When the lithium yttrium iodide LiYI4 [C2/m] is calculated with PET-MAD-S 1.6+D3(BJ) (machine-learned potential), the formation energy per atom is -1.8 eV per atom.
When intermetallic MoIr2CuAl4 [P4mm] is calculated with vdW-DF-C09 (remark: doubtful: it includes the strain energy of another functional's geometry), the formation energy per atom is -0.5 eV per atom.
We ran HSE06 on Na2YAgI5Br [P1] and found that its formation energy per atom is -1.4 eV per atom.
We ran SG4 on KCdSbBrCl5 [P1] (remark: doubtful: it includes the strain energy of another functional's geometry) and found that its formation energy per atom is -1.1 eV per atom.